Task: estimate the DFT (PBEsol) result for a (01-18) slab of Hf₃N₄Y (space group R-3m, no. 166).
Answer: surface energy 1.58 J/m²

Q: What does r2SCAN meta-GGA give for a (213) slab of FeGa₂Mn (space group I4/mmm, no. 139)?
A: The work function is 4.36 eV.

Q: What does r2SCAN+rVV10 give for Ca₃PbSe₄ (space group Pm-3m, no. 221)?
A: The lattice thermal conductivity in its best direction at 300 K by the Boltzmann equation in r2SCAN is 7.34 W/(m K).

Q: What does r2SCAN meta-GGA give for CN₂O₂Tm₂ (space group P-3m1, no. 164)?
A: The density is 7.38 g/cm³ and the energy above competing phases is -62 meV/atom.

Task: estimate the r2SCAN+rVV10 result for BiSb₂Te₃ (space group P-3m1, no. 164).
Answer: density 6.95 g/cm³, energy above competing phases 7 meV/atom, cohesive energy 2.77 eV/atom and states at Fermi level 0.01 per eV per atom

Task: estimate the HSE06, on the structure from r2SCAN result for CaO₂V (space group R-3m, no. 166).
Answer: electronic permittivity 4.56

Task: estimate the HSE06 hybrid DFT result for In3WO7 (space group Cmcm).
Answer: density 7.64 g/cm³ and energy above competing phases 124 meV/atom

Task: estimate the r2SCAN meta-GGA result for a (11-21) slab of DyZn₅ (space group P6/mmm, no. 191).
Answer: work function 4.21 eV

Q: What does a fit to the RPA's screening (on r2SCAN's bands) give for Mg₃N₄SnSr (space group Cm, no. 8)?
A: The inverse range of the screening is 1.31 Å⁻¹.

Q: What does PBEsol, with HSE06's band energies give for chalcopyrite CdGeP₂ (space group I-42d, no. 122)?
A: The weighted hole mobility, the mobility times the density-of-states mass to the power 3/2 is 110 cm²/(V s) and the hole mobility in the basal plane, where the crystal is tetragonal, trigonal or hexagonal is 410 cm²/(V s).

Task: estimate the HSE06, on the structure from r2SCAN result for GaLa₂N₃ (space group C2/c, no. 15).
Answer: electronic permittivity in HSE06 7.05

Task: estimate the the Bethe-Salpeter equation for an X-ray absorption spectrum (on r2SCAN's bands) result for B₃Ca₄O₁₀Y (space group Cm, no. 8) (element: O, site: O2).
Answer: cross-section at the first peak of the O K edge by the Bethe-Salpeter equation 2.11 Mb